Computed values

[r²SCAN+rVV10] Li2SrAs2 (P4/mmm, No. 123): ρ = 3.98 g/cm3, decomposition energy ΔE_d (compound minus competing phases) = 85 meV atom⁻¹, cohesive energy E_c = 3.18 eV atom⁻¹, DOS at the Fermi level = 0.17 per eV per atom
[r²SCAN+rVV10] Tl3AgICl3 (R3m, No. 160): E_form = -0.9 eV atom⁻¹
[r2SCAN] TlAg(CN)2 (P4/mmm, No. 123): E_form = 0.3 eV atom⁻¹
[r²SCAN+rVV10] TlCr(SeO4)2 (P-3): atomic volume = 14 Å3/atom
[r2SCAN] MgAuIn (F-43m, No. 216): ρ = 8.31 g/cm3, cohesive energy E_c = 2.97 eV atom⁻¹, DOS at the Fermi level = 0.38 per eV per atom
[HSE06] LiAgAl2S4 (Pc, No. 7): calculated band gap = 4.1 eV
[PBE] RbPbLuF6 (P1), no spin: E_form = -3.2 eV atom⁻¹
[r2SCAN] RbFeO2 (Pna21), transition: Néel: energy cost of spin disorder = 227 meV per spin, local magnetic moment size in the magnetically disordered state relative to the ordered state = 102 %, pressure of the spin-disordered paramagnetic state relative to the magnetically ordered state = 1.5 GPa